First-principles data

gallium zinc oxide (amorphous, 2 Ga per 1 Zn), O atom (of a hydroxyl; neighbours Ga at 1.84 Å (which has 4 O), Zn at 1.89 Å (4 O); H at 0.987 Å; 0.99 Å from the defect) at interstitial H (charge +1; as a hydroxyl; nearest metals Zn at 2.4 Å, Ga at 2.5 Å, Ga at 2.8 Å, Ga at 2.8 Å and Ga at 2.9 Å)
functional: LAK ΔSCF on r²SCAN geometries
remark: a learned potential made the glass; includes a lasting rearrangement of the glass; without the cell's charged background, about 0.2 eV higher per unit of positive charge
O 1s core-level binding energy shift relative to the O average in the defect-free film: 1.54 eV

a bilayer of HfSSe (Se-Hf-S from the bottom) on ZrS2 in AbC AbC stacking, sites lettered from the bottom, anions in capitals, strained to a common lattice
functional: HSE06-D3(BJ) on r²SCAN+rVV10 geometries
remark: not checked against measurements
electrostatic potential jump from the vacuum below to the vacuum above: 47.9 mV

indium gallium oxide (amorphous, 2 In per 1 Ga), O atom (bonded to 3 In and 1 Ga; 2.30 Å from the defect) at an O vacancy (charge 0; the missing O was bonded to 2 In and 1 Ga; nearest metals In at 1.7 Å, In at 1.9 Å, Ga at 2.0 Å, In at 3.6 Å and In at 3.8 Å)
functional: r2SCAN
remark: such values missed their lab check; a learned potential made the glass
¹⁷O QCC (C_Q): -2.76 MHz
asymmetry parameter η of the electric field gradient tensor: 0.65

outward diffusion of C at the Ru(10-11) surface, 1.5 C atoms/nm², from its most stable site 2.15 to 4.3 Å deep to that up to 2.15 Å deep
functional: BEEF-vdW + harmonic transition-state theory on rescaled rev-vdW-DF2 geometries and vibrations
remark: the same calculation in rev-vdW-DF2 missed its lab check
decadic logarithm of the 200 °C rate coefficient in s⁻¹: -3.1
decadic logarithm of the 300 °C rate coefficient in s⁻¹: -0.3
decadic logarithm of the 400 °C rate coefficient in s⁻¹: 1.7

clean AlN(10-10) slab, adsorbed product of the step Si2Cl6 → SiCl3* + SiCl3* (SiCl3 = trichlorosilyl), coverage 1.08 per nm²
functional: r²SCAN on r²SCAN+rVV10 geometries
remark: the product may have lower forms
change in the vacuum energy level from the adsorbate-free to the adsorbate-covered surface: 0.42 eV

4H-SiC (P63mc), Mg on Si's site next to P on C's site, 4H polytype, charge -1, C3v symmetry, local vibrational mode: the 5th highest of 5, mostly of atoms other than the defect's Mg, in a phonon gap
functional: r2SCAN
remark: its lab check passed, but had no case like this
ν_harm: 688 cm-1

TiN(111), with a full layer of O in the places of the next N, and H on one O in three, band of the antisymmetric Ti-O stretch of OH bonded to three Ti (mixed with the antisymmetric Ti-O stretch of O bonded to Mo and three Ti; 5 modes per cell) at the reacting site after the step O-H* + MoO2Cl2 → O-MoO2Cl* + HCl, 0.9 nm² cell
functional: PBEsol
remark: not checked against measurements; an idealized termination; the product may have lower forms; less sure, as it couples to atoms that were held
absolute IR intensity A per cell (E-field perpendicular to the surface): 0.1 km/mol

c-BN, Fe interstitial (Fe(i)), charge +1, 1 unpaired electron
functional: r2SCAN
Fe–B distance to the 2 nearest B neighbors: 1.79 angstrom
Fe–B distance (3rd nearest B atom): 1.82 angstrom
4th shortest Fe–B interatomic distance: 1.83 angstrom
Fe–N distance to the 2 nearest N neighbors: 1.89 angstrom
Fe–N distance (3rd nearest N atom): 1.94 angstrom
4th shortest Fe–N interatomic distance: 1.96 angstrom

H2O(a) → OH(a) + H(a) on the Mo(110) surface with a preadsorbed iodine density of 6.2 atoms/nm², 1.12 nm² cell
functional: r²SCAN+rVV10//rev-vdW-DF2
remark: the same calculation in rev-vdW-DF2 missed its lab check on clean surfaces' barriers
intrinsic activation energy of the surface step, from the adsorbed reactant: 0.65 eV
reverse activation barrier from the separately adsorbed products: 1.89 eV
transition-state energy relative to that on the clean surface, both referenced to the gas phase: 0.47 eV

diamond-cubic Ge, Sb-vacancy pair (Sb(Ge)–Va(Ge)), at the measured lattice, charge -2, spin 1/2, about Cs symmetry, nucleus: Ge with 4 Ge at 2.46 to 2.53 Å, 2.53 Å from the atom with the most spin, mean of 2 alike
functional: HSE06
remark: probably depends on the cell's size; the isotropic part lacks core polarization
⁷³Ge hyperfine principal value A_1 (ordered by increasing magnitude): -18.5 MHz
⁷³Ge A-tensor principal component (second largest in magnitude): -19.2 MHz
largest-magnitude principal value of the ⁷³Ge hyperfine tensor: -29.0 MHz

amorphous Ga-Zn oxide (Ga:Zn = 1:2), O atom (bonded to 2 Ga and 1 Zn; 3.45 Å from the defect) at an O vacancy with one H 4.0 Å away (charge -1; as H on metal; the missing O was bonded to 1 Ga and 2 Zn; the metals nearest to the vacant site are Zn at 1.4 Å, Zn at 1.7 Å, Ga at 2.1 Å, Ga at 3.1 Å and Zn at 3.2 Å)
functional: HSE06 on r²SCAN geometries
remark: such values missed their lab check; a learned potential made the glass; metals trap two of the electrons, and in HSE06 such forms are almost never as stable as charge +1
¹⁷O QCC (C_Q): 5.56 MHz

GaAlAs2 (P-4m2) doped with magnesium to 3.4×10²⁰ cm⁻³ (3.12% of the aluminum sites), ordered alloy, periodic array of neutral dopants, at the undoped r2SCAN lattice
functional: r2SCAN
remark: not checked against measurements
⟨Δa/a⟩ expected on full cell relaxation: 0.080 %
Δc/c upon cell relaxation: 0.110 %
lattice strain perpendicular to the c axis upon cell relaxation: 0.065 %
doping-induced linear strain coefficient β (ε = βN): 2.33 Å3
calculated band gap change due to dopant-induced lattice strain alone: -0.008 eV

In on Si's site with added H near the interface of pseudomorphic Si0.75Ge0.25 on Si(001), 3.4 Å into the Si from interface 1
functional: HSE06
remark: one site in one model; the passivant doesn't stay bonded at the defect; this method missed its lab check
1H isotropic hyperfine interaction at the main spin-bearing atom, charge state -1: 540.5 MHz

YF3 (010) surface, reaction Y* + 3 F* + 2 SiBr4(g) → Y vacancy + YFBr2(g) + 2 SiFBr3(g) at a top Y atom (originally bonded to 8 F), 1.66 nm² cell
functional: rev-vdW-DF2//r²SCAN+rVV10
remark: r2SCAN+rVV10 missed its lab check on which materials etch
energy of the overall reaction per atom removed: 4.74 eV

O vacancy with added H near the amorphous La2O3/amorphous SiO2 interface, 0.3 Å into the amorphous SiO2 from interface 1
functional: HISS
remark: one site in one model; a metastable level in HSE06; includes a wider rearrangement of the stack; its depth differs with its charge; the same calculation in HSE06 missed its lab check
Fermi level above the amorphous La2O3 VBM at which charge states 0 and -1 have equal formation energy: 4.07 eV

Al adatom on bare ZrN(100)
functional: r²SCAN+rVV10
remark: the program warned about an electronic state
minimum adatom–N distance at the TS of the lowest-barrier hop: 2.63 angstrom
perpendicular height at the transition state for the most favourable hop, referenced to the clean surface's highest atom: 2.08 angstrom
Bader partial charge at the lowest-barrier hop's transition state: -0.04 e
Hirshfeld spin moment (absolute value) of the diffusing adatom at the top of the lowest hopping barrier: 0.00 Bohr magnetons

Si (Fd-3m), interstitial Ar at the perfect 60° dislocation, Burgers vector 1/2⟨110⟩, line along ⟨110⟩, glide plane (111), core structure: glide set, with a 5/7 ring and its core atoms paired along the line, one defect per 15.4 Å of line
functional: HSE06 on r²SCAN geometries
remark: the same calculation in r2SCAN missed its lab check
dislocation binding energy of the defect with charge 0, positive if attractive: 4.70 eV

Re diffusion along the Ir(111)/Ti-terminated TiN(111) coincidence interface, matched at 16:13 surface cells, rotated by 13.9°, TiN strained by 0.8% and 0.8%
functional: PBEsol
remark: the same calculation in r2SCAN missed its lab check; an idealized interface
energy of substitutional Re relative to the lowest-energy Re configuration there: 0.00 eV

the aqueous oxidation of the In-As bond of In(OH)2(H2O)-AsH2 (a cluster model of InAs) by H2O2, 2 further explicit waters, etchant at 1 mol/L, an alternative to the lowest path found, multistep oxidation
functional: PBE0-D3(BJ)/SMD//B3LYP-D4
remark: this method missed its lab check; the metal has fewer neighbors than in many solids, so may react far more easily than its film; the metal may hold too few waters; ωB97M-V's barriers on metals are below measured ones
free energy of activation ΔG_act (25 °C, max. rise from reactants or any prior minimum): 105.0 kJ mol⁻¹

splitting of Ni(CH2CHCH2)2* into Ni(CH2CHCH2)* and CH2CHCH2* on the silicon-terminated (111) face of NiSi2 already carrying 15.6 adsorbed nickel atoms per square nanometer, 1.15 nm² cell
functional: harmonic transition-state theory on rev-vdW-DF2
remark: this method missed its lab check on clean surfaces' barriers; an adsorbed state may be short-lived; an earlier saddle may be higher
log10 of the forward rate constant in s⁻¹ at 200 °C: 12.8
log10 of the forward rate constant in s⁻¹ at 300 °C: 12.9
log10 of the forward rate constant in s⁻¹ at 400 °C: 12.9

formation of neutral [Pb(C6H4O2)(H2O)2] and H⁺ from the [Pb(C6H5O2)(H2O)2]⁺ cation in water, ligand, in any protonation state: catecholate
functional: ωB97M-V/SMD//B3LYP-D4 with no outer waters and a literature proton hydration energy
remark: this method missed its lab check; the method's mean absolute error on like measurements is 4.1 log units
acidity constant pK_a at 25 °C: 3.0
Δ_rG° at 25 °C: 17.2 kJ mol⁻¹

AlMo3 (Pm-3n), W diffusion via vacancies, on Mo's site, paired with a vacancy of Mo
functional: PBEsol on r²SCAN geometries
remark: not checked against measurements
E_b(solute–vacancy), with E_b > 0 for attraction: 0.01 eV

tin substituting for gallium near the interface of amorphous HfO2 on amorphous InGaZnO4, 1.1 Å into the amorphous InGaZnO4 from interface 1
functional: TASK
remark: one site in one model; shallow levels aren't counted; a lower state of another sort isn't counted
stable charge q between the valence and conduction band edges of a-InGaZnO4: 1 e

hydroxylated α-cristobalite SiO2(101) (single silanols, 4.9 OH/nm²), reaction Zn-O-H* + Ti(OMe)4 → Zn-O-Ti(OMe)3* + MeOH (next cycle's ligand exchange; following O-H* + ZnMe2 → O-ZnMe* + CH4 and then O-ZnMe* + H2O → O-Zn(OH)* + CH4; the grafted Zn is bonded to one O and one OH of the surface), 1.63 nm² cell
functional: HSE06-D3(BJ)//r²SCAN+rVV10
remark: not checked against measurements
adsorption energy prior to reaction (negative values indicate binding): -1.70 eV
overall reaction energy ΔE (isolated reactants → isolated products): -0.64 eV
reaction energy from isolated reactants to adsorbed products (before desorption): -1.41 eV
E_des of the gas-phase product: 0.77 eV

HCOOH* dissociation to COOH* and H* on the Rh(111) surface with 1.9 preadsorbed EtCp ligands per nm², 1.57 nm² cell
functional: harmonic transition-state theory on RPBE//rev-vdW-DF2
remark: any barrier to entering the layer is left out
log10 of the reactive sticking probability at 300 °C, assuming no blocking by the layer: -11.0

In-Ga-Zn oxide (amorphous, 2:1:1 metal atomic ratio), Zn atom (neighbours O at 1.94, 2.05, 2.16 and 2.19 Å; H at 1.66 Å; nearest metal In at 3.09 Å; 1.66 Å from the defect) at an O vacancy holding one H (charge -1; as H on metal; the missing O was bonded to 1 In, 1 Ga and 1 Zn; nearest metals Ga at 1.5 Å, In at 1.8 Å, Zn at 2.1 Å, In at 3.6 Å and In at 3.6 Å)
functional: r2SCAN
remark: such values missed their lab check; a learned potential made the glass; it may ionize in a larger cell; metals trap two of the electrons, and in HSE06 such forms are almost never as stable as charge +1
⁶⁷Zn quadrupole coupling C_Q (eQV_zz/h): -27.6 MHz
asymmetry parameter η of the electric field gradient tensor: 0.89

O dangling bond backed by one Hf near the amorphous HfO2/monolayer MoS2 interface, 1.4 Å into the amorphous HfO2 from interface 1, total charge 0, reaction: O-H + H′2 → O-H′ + HH′
functional: HSE06+D3(BJ)
remark: one path at one site in one model; more than one step, with one saddle converged; not checked against measurements
energy at the top of the reaction barrier, taking the isolated uncharged passivated site plus H2 in vacuum as zero: 1.38 eV

bare Au(111), ordered monolayer of the sulfonic acid C4H10O3S (R-SO3H → RSO3* + ½ H2, R = butyl), 3.92 molecules per nm², 2 per cell
functional: rev-vdW-DF2
remark: this kind of calculation missed its lab check; such tilts were far too large; without the herringbone reconstruction
mean chain tilt from the substrate normal: 44.5 deg

the reaction Co(iPr-dad)2* → Co(CH3CH(CH3)NCHCNCH(CH3)CH3)(iPr-dad)* + H* on Co/Si-terminated CoSi(100) precovered with 5.1 Cl per nm², 1.56 nm² cell, iPr-dad: 1,4-diisopropyl-1,4-diazabutadiene
functional: RPBE//rev-vdW-DF2
remark: the barrier may be far too high, as the path may not begin at the reactant's lowest pose; the reactant is unbound in this method, so this means little
intrinsic activation energy of the surface step, from the adsorbed reactant: 1.60 eV

AlTiN2 (I41/amd), Ar bound to the N vacancy, Ar next to 3 Al and 3 Ti and 10 N, including the vacancy's formation, Ar taken from Ar gas, removed N referred to the pure element
functional: RPBE on rescaled r²SCAN geometries
remark: not checked against measurements
E_sol (no ZPE): 11.45 eV
zero-point-corrected dissolution energy (zero-point term from r²SCAN): 11.50 eV

hydroxyl-terminated monoclinic HfO2(-111) with 2.3 terminal and 2.3 bridged OH per nm², band of the antisymmetric Hf-O stretch of O bonded to four Hf (mixed with the Hf-O stretch of OH bonded to two Hf; one mode per cell) at the reacting site after the step O-HfCl3* + H2O → O-HfCl2(OH)* + HCl (earlier: HfCl4 binds at O-H and loses Cl as HCl), 1.3 nm² cell
functional: r²SCAN+rVV10
remark: not checked against measurements; the product may have lower forms; less sure, as it couples to atoms that were held
absolute IR intensity A per cell (E-field perpendicular to the surface): 0.4 km/mol

rock-salt MgO, Zr substituting for Mg (Zr(Mg)), charge 0, spin 1, about D4h symmetry, nucleus: O with 6 Mg at 2.09 to 2.11 Å, 4.71 Å from the atom with the most spin, mean of 8 alike
functional: r²SCAN on HSE06 geometries
¹⁷O C_Q: 0.19 MHz
atomic spin population (Voronoi partitioning): 0.001 electrons